Simulation summary

According to HSE06 hybrid DFT, Au2Cu3In (P-6m2) has a calculated band gap of 0.0 eV.
At the optB88-vdW level, tetragonal NiPt2Hf (No. 123) shows a calculated band gap of 0.0 eV.
According to r2SCAN meta-GGA, BaCrNiAs2 (I-4m2) (at 4 GPa) (remark: doubtful) has a lattice constant a of 3.929 Å, a lattice constant c of 12.93 Å, a density of 6.618 g/cm³, a mean distance to the nearest neighbour of 2.586 Å, a shortest distance from Ni to its first shell of neighbours of 2.397 Å and a longest distance from Ni to its first shell of neighbours of 2.397 Å.
According to optB88-vdW, tetragonal GaAg5Zr (No. 123) has a formation energy of 0.1 eV/atom.
At the DFT (PBEsol) level, CuVO3 (Cm) shows a lowest optical phonon at the zone centre (negative if imaginary) of 101.9 cm⁻¹.
According to PET-OMat-S (machine-learned potential), monoclinic Sn3Zn2LiTi6 (No. 12) has a formation energy of -0.3 eV/atom.
According to PET-MAD-S 1.6 (machine-learned potential), Cs3AuC4N4 (R3c) has a formation energy of -0.3 eV/atom.
At the PET-OMAD-S (machine-learned potential) level, tetragonal ScRbO2 (No. 129) shows a bulk modulus of 61 GPa.
According to TPSS, VMoSi (Ima2) (remark: doubtful: it includes the strain energy of another functional's geometry) has a formation energy of -0.4 eV/atom.
According to HSE06 hybrid DFT, trigonal Hg2ZnSeTe2 (No. 156) has a calculated band gap of 0.2 eV.
According to r2SCAN meta-GGA, tetragonal SnPt2Sc (No. 123) has a density of 12.92 g/cm³, a mean distance to the nearest neighbour of 2.864 Å, a lattice constant a of 4.418 Å, a lattice constant c of 3.647 Å and a mean distance from the Pt site to its 12 nearest neighbours of 2.951 Å.
At the r2SCAN meta-GGA level, ScAl7N8 (P3m1) shows a lowest optical phonon at the zone centre (negative if imaginary) of 68.50 cm⁻¹, a mean lattice thermal conductivity at 300 K of 112.2 W/(m K), a lattice thermal conductivity across the c axis at 300 K of 148.2 W/(m K), a lattice thermal conductivity along the c axis at 300 K of 40.32 W/(m K) and a mean lattice thermal conductivity at 300 K with a single isotope of each element of 112.4 W/(m K).
At the HSE06 hybrid DFT level, tetragonal GaIrO4 (No. 109) shows an elastic constant C33 of 471.1 GPa, an elastic constant C44 of 114.0 GPa, a Poisson's ratio (Hill average) of 0.312, a longitudinal speed of sound in a polycrystal of 6.737 km/s, a transverse speed of sound in a polycrystal of 3.522 km/s and an elastic Debye temperature of 541.2 K.
At the DFT (PBEsol) level, orthorhombic Al5GaAs6 (No. 25) shows a transverse speed of sound in a polycrystal of 3.182 km/s and an elastic Debye temperature of 371.1 K.
At the DFT (PBEsol) level, KAg2 (Imma) shows a volume of 26 Å³/atom.
At the DFT (PBEsol) level, monoclinic BiAlS2 (No. 13) (remark: without LO-TO splitting) shows a highest zone-center phonon of 414 cm-1.